Within PBE+D4, ordered In$_{0.5}$Ga$_{0.5}$N (#160) is found to have a calculated energy separation between the highest filled and lowest empty states of 0.106 eV. A neutral Sr vacancy in Sr2InAl7 (C2) (30-atom cell) was studied in DFT (PBEsol), where its calculated energy separation between the highest filled and lowest empty states equals 0.000 eV. Within DFT (LDA), a neutral Cd vacancy in stannite Cu2CdGeSe4 (I-42m) (32-atom cell) is found to have a calculated energy separation between the highest filled and lowest empty states of 0.000 eV. A neutral Si monovacancy (V$_\text{Si}$) (site 2 of 5) in ordered Si$_{0.625}$Ge$_{0.375}$ (#1) (supercell size: 32 atoms) was studied in SCAN, where its calculated energy separation between the highest filled and lowest empty states equals 0.000 eV. Within PBE+D3(BJ), a neutral Al interstitial (Al$_\text{i}$) in In$_{3}$Al$_{2}$P$_{4}$Sb (#1) (supercell size: 30 atoms) is found to have a calculated energy separation between the highest filled and lowest empty states of 0.000 eV. Within DFT (PBEsol), Cl substituting for O (site 4 of 8) in NiS2O8 (R3) (1 in 24) is found to have a calculated energy separation between the highest filled and lowest empty states of 0.189 eV. Within PBE+D3(BJ), a neutral Se interstitial in WMoS2Se2 (P3m1) (24-atom cell) is found to have a calculated energy separation between the highest filled and lowest empty states of 0.042 eV. Within WC, a neutral Sb monovacancy (V$_\text{Sb}$) in tantalum iron antimonide (TaFeSb) (#119) ((001) biaxial strain ε = -0.5% (indexed on the ordered crystal's axes), 24 atoms per cell) is found to have a calculated energy separation between the highest filled and lowest empty states of 0.000 eV.